First-principles data

According to r²SCAN, an O atom (bonded to 1 In and 2 Ga at 1.83 to 2.07 Å) in amorphous In-Ga oxide (In:Ga = 1:5) (defect-free, quenched sample 5) (remark: such values missed their lab check; a learned potential made the glass) has a quadrupole coupling C_Q of ¹⁷O of 5.49 MHz and a field-gradient asymmetry η of 0.47.

According to LAK on r2SCAN geometries, an O atom (bonded to 2 In and 1 Ga; 3.02 Å from the defect) at an O vacancy holding two H (charge +2; as one H on metal and a hydroxyl; the missing O was bonded to 1 In, 2 Ga and 1 Zn; nearest metals Ga at 1.8 Å, Ga at 2.3 Å, In at 2.4 Å, Zn at 2.8 Å and Ga at 3.4 Å) in amorphous InGaZnO_x (In/Ga/Zn molar ratio 2/3/1) (remark: such values missed their lab check; a learned potential made the glass; the sign means little, as η is near 1) has a quadrupole coupling C_Q of ¹⁷O of -2.07 MHz.

According to LAK on r2SCAN geometries, an O atom (bonded to 3 In; 3.10 Å from the defect) at an O vacancy holding one H (charge +1; as H on metal; the missing O was bonded to 1 In and 2 Ga; nearest metals Ga at 1.9 Å, Ga at 2.5 Å, In at 2.6 Å, In at 2.9 Å and Ga at 3.6 Å) in amorphous InGaO_x (In/Ga = 2/1) (remark: such values missed their lab check; a learned potential made the glass) has a quadrupole coupling C_Q of ¹⁷O of 5.18 MHz.

According to LAK on r2SCAN geometries, an O atom (bonded to 4 Zn; 2.95 Å from the defect) at an O vacancy with one H 2.5 Å away (charge -1; as H on metal; the missing O was bonded to 2 In and 2 Zn; the metals nearest to the vacant site are In at 1.6 Å, In at 1.9 Å, In at 2.5 Å, Zn at 2.5 Å and Zn at 2.8 Å) in amorphous InGaZnO_x (In/Ga/Zn molar ratio 5/1/6) (remark: such values missed their lab check; a learned potential made the glass; it may ionize in a larger cell; metals trap two of the electrons, and in HSE06 such forms are almost never as stable as charge +1; includes a lasting rearrangement of the glass) has a quadrupole coupling C_Q of ¹⁷O of -3.65 MHz.

At the LAK on r2SCAN geometries level, an O atom (bonded to 2 In and 1 Ga; to 2 In, 1 Ga and 1 Zn without the defect; 1.91 Å from the defect) at an O vacancy (charge +2; the missing O was bonded to 2 In and 2 Ga; nearest metals In at 2.2 Å, Ga at 2.3 Å, Ga at 2.4 Å, In at 2.7 Å and Ga at 3.3 Å) in am-InGaZnO₄ (remark: such values missed their lab check; a learned potential made the glass) shows a quadrupole coupling C_Q of ¹⁷O of 3.54 MHz.

According to HSE06 on r2SCAN geometries, an O atom (bonded to 3 Ga; 3.52 Å from the defect) at interstitial H (charge -1; as a hydroxyl; nearest metals Ga at 2.5 Å, Zn at 2.6 Å, Ga at 2.7 Å, Zn at 2.8 Å and Ga at 3.0 Å) in amorphous GaZnO_x (Ga/Zn = 5/1) (remark: such values missed their lab check; a learned potential made the glass; metals trap two of the electrons) has a quadrupole coupling C_Q of ¹⁷O of 6.07 MHz.

At the HSE06 on r2SCAN geometries level, an O atom (bonded to 1 In and 3 Ga; 3.62 Å from the defect) at an O vacancy holding one H (charge -1; as H on metal; the missing O was bonded to 2 Ga; nearest metals Ga at 1.4 Å, Ga at 1.7 Å, Ga at 2.6 Å, In at 2.9 Å and In at 3.5 Å) in amorphous InGaO_x (In/Ga = 1/2) (remark: such values missed their lab check; a learned potential made the glass; metals trap two of the electrons, and in HSE06 such forms are almost never as stable as charge +1) shows a quadrupole coupling C_Q of ¹⁷O of 2.34 MHz.

According to r²SCAN, an O atom (bonded to 2 In and 2 Ga; 3.77 Å from the defect) at interstitial H (charge +1; as a hydroxyl; nearest metals Zn at 2.4 Å, Ga at 2.6 Å, In at 2.7 Å, Ga at 2.9 Å and Ga at 3.3 Å) in amorphous InGaZnO_x (In/Ga/Zn molar ratio 1/4/1) (remark: such values missed their lab check; a learned potential made the glass) has a quadrupole coupling C_Q of ¹⁷O of -1.54 MHz and a field-gradient asymmetry η of 0.11.

According to LAK on r2SCAN geometries, an O atom (bonded to 2 In and 1 Ga; 3.99 Å from the defect) at an O vacancy (charge +2; the missing O was bonded to 2 In and 2 Ga; nearest metals Ga at 2.0 Å, Ga at 2.1 Å, In at 2.4 Å, In at 2.5 Å and Ga at 3.2 Å) in amorphous InGaO_x (In/Ga = 1/1) (remark: such values missed their lab check; a learned potential made the glass) has a quadrupole coupling C_Q of ¹⁷O of 3.94 MHz.

According to LAK on r2SCAN geometries, an O atom (bonded to 2 In and 2 Zn; 2.70 Å from the defect) at interstitial H (charge -1; as H on metal; nearest metals In at 1.8 Å, In at 1.9 Å, Zn at 2.7 Å, Zn at 3.4 Å and In at 3.4 Å) in amorphous In-Ga-Zn oxide (In:Ga:Zn = 5:1:3) (remark: such values missed their lab check; a learned potential made the glass; usually not the lowest form at this charge; includes a lasting rearrangement of the glass) has a quadrupole coupling C_Q of ¹⁷O of 2.63 MHz.

At the HSE06 on r2SCAN geometries level, an O atom (bonded to 3 In; 3.80 Å from the defect) at an O vacancy with one H 2.2 Å away (charge -1; as H on metal; the missing O was bonded to 2 In and 1 Zn; the metals nearest to the vacant site are In at 1.6 Å, In at 1.8 Å, Zn at 2.3 Å, In at 3.2 Å and In at 3.3 Å) in amorphous InZnO_x (In/Zn = 1/1) (remark: such values missed their lab check; a learned potential made the glass; the structure isn't a minimum in HSE06; it may ionize in a larger cell; metals trap two of the electrons, and in HSE06 such forms are almost never as stable as charge +1) shows a quadrupole coupling C_Q of ¹⁷O of 5.77 MHz.

At the HSE06 on r2SCAN geometries level, an O atom (bonded to 2 In and 1 Ga at 1.81 to 2.18 Å) in amorphous InGaZnO_x (In/Ga/Zn molar ratio 2/1/2) (defect-free quenched configuration #5) (remark: such values missed their lab check; a learned potential made the glass) shows a quadrupole coupling C_Q of ¹⁷O of 4.95 MHz.

According to HSE06 on r2SCAN geometries, an O atom (bonded to 3 In and 1 Zn; 3.47 Å from the defect) at an O vacancy (charge 0; the missing O was bonded to 3 In and 1 Zn; nearest metals In at 2.1 Å, In at 2.1 Å, Zn at 2.6 Å, In at 2.9 Å and Zn at 3.7 Å) in amorphous In-Ga-Zn oxide (In:Ga:Zn = 10:1:1) (remark: such values missed their lab check; a learned potential made the glass) has a quadrupole coupling C_Q of ¹⁷O of 2.05 MHz.

At the LAK on r2SCAN geometries level, an O atom (bonded to 2 In and 1 Zn; 3.01 Å from the defect) at an O vacancy (charge 0; the missing O was bonded to 3 In; nearest metals In at 1.6 Å, In at 2.0 Å, In at 2.4 Å, Zn at 3.1 Å and In at 3.5 Å) in amorphous InZnO_x (In/Zn = 2/1) (remark: such values missed their lab check; a learned potential made the glass) shows a quadrupole coupling C_Q of ¹⁷O of 4.00 MHz.

At the HSE06 on r2SCAN geometries level, an O atom (neighbours Zn at 1.96 Å (which has 4 O), Zn at 2.04 Å (4 O), Zn at 2.05 Å (4 O), In at 2.14 Å (5 O); 2.43 Å from the defect) at an O vacancy (charge +2; the missing O was bonded to 1 In and 3 Zn; nearest metals Zn at 1.8 Å, Zn at 2.0 Å, Zn at 2.2 Å, In at 2.4 Å and Ga at 3.5 Å) in amorphous InGaZnO_x (In/Ga/Zn molar ratio 1/1/4) (remark: such values missed their lab check; a learned potential made the glass; the sign means little, as η is near 1) shows a quadrupole coupling C_Q of ¹⁷O of -2.05 MHz and a field-gradient asymmetry η of 0.93.

At the HSE06 on r2SCAN geometries level, an O atom (bonded to 1 In, 1 Ga and 1 Zn; 3.04 Å from the defect) at an O vacancy holding one H (charge +1; as H on metal; the missing O was bonded to 1 In and 2 Ga; nearest metals Ga at 1.9 Å, In at 2.1 Å, Ga at 2.4 Å, Zn at 2.8 Å and In at 3.6 Å) in amorphous In-Ga-Zn oxide (In:Ga:Zn = 1:2:1) (remark: such values missed their lab check; a learned potential made the glass) shows a quadrupole coupling C_Q of ¹⁷O of 6.29 MHz.

At the r²SCAN level, an O atom (bonded to 1 Ga and 3 Zn at 1.87 to 2.14 Å) in amorphous GaZnO_x (Ga/Zn = 1/5) (defect-free quenched configuration #5) (remark: such values missed their lab check; a learned potential made the glass) shows a quadrupole coupling C_Q of ¹⁷O of 2.32 MHz and a field-gradient asymmetry η of 0.88.

At the r²SCAN level, an O atom (bonded to 3 Ga; 3.12 Å from the defect) at an O vacancy (charge 0; the missing O was bonded to 3 Ga; nearest metals Ga at 1.5 Å, Ga at 1.6 Å, Ga at 2.1 Å, Ga at 3.2 Å and Ga at 3.4 Å) in am-Ga₂O₃ (remark: such values missed their lab check; a learned potential made the glass) shows a quadrupole coupling C_Q of ¹⁷O of 5.06 MHz and a field-gradient asymmetry η of 0.39.

According to HSE06 on r2SCAN geometries, an O atom (bonded to 2 In and 2 Zn; 3.66 Å from the defect) at interstitial H (charge -1; as a hydroxyl; nearest metals Zn at 2.3 Å, Zn at 2.3 Å, Zn at 2.6 Å, In at 2.6 Å and In at 2.6 Å) in amorphous InZnO_x (In/Zn = 1/5) (remark: such values missed their lab check; a learned potential made the glass; metals trap two of the electrons, and in HSE06 such forms are almost never as stable as charge +1; the sign means little, as η is near 1) has a quadrupole coupling C_Q of ¹⁷O of -3.44 MHz.

At the HSE06 on r2SCAN geometries level, an O atom (bonded to 3 In and 1 Zn at 2.09 to 2.23 Å) in amorphous InGaZnO_x (In/Ga/Zn molar ratio 3/2/1) (defect-free quenched configuration #5) (remark: such values missed their lab check; a learned potential made the glass) shows a quadrupole coupling C_Q of ¹⁷O of 2.10 MHz.

At the HSE06 on r2SCAN geometries level, an O atom (bonded to 2 In and 1 Ga at 1.83 to 2.14 Å) in amorphous InGaZnO_x (In/Ga/Zn molar ratio 3/1/1) (defect-free quenched configuration #6) (remark: such values missed their lab check; a learned potential made the glass) shows a quadrupole coupling C_Q of ¹⁷O of 4.38 MHz.

At the HSE06 on r2SCAN geometries level, an O atom (bonded to 2 Ga and 1 Zn; 2.98 Å from the defect) at an O vacancy (charge +2; the missing O was bonded to 1 Ga and 2 Zn; nearest metals Ga at 2.3 Å, Zn at 2.4 Å, Zn at 2.9 Å, Ga at 2.9 Å and Ga at 3.1 Å) in amorphous GaZnO_x (Ga/Zn = 1/1) (remark: such values missed their lab check; a learned potential made the glass) shows a quadrupole coupling C_Q of ¹⁷O of 5.11 MHz.

At the LAK on r2SCAN geometries level, an O atom (bonded to 1 In and 3 Zn; 3.09 Å from the defect) at interstitial H (charge -1; as H on metal; nearest metals Zn at 1.6 Å, In at 2.0 Å, Zn at 2.7 Å, Zn at 2.8 Å and Zn at 3.1 Å) in amorphous InGaZnO_x (In/Ga/Zn molar ratio 4/2/3) (remark: such values missed their lab check; a learned potential made the glass; usually not the lowest form at this charge; includes a lasting rearrangement of the glass) shows a quadrupole coupling C_Q of ¹⁷O of 2.74 MHz.

According to HSE06 on r2SCAN geometries, an O atom (bonded to 3 In; 2.87 Å from the defect) at an O vacancy (charge 0; the missing O was bonded to 4 In; nearest metals In at 1.9 Å, In at 1.9 Å, In at 2.3 Å, In at 2.4 Å and In at 3.8 Å) in amorphous In-Zn oxide (In:Zn = 5:1) (remark: such values missed their lab check; a learned potential made the glass; it may ionize in a larger cell) has a quadrupole coupling C_Q of ¹⁷O of 6.84 MHz.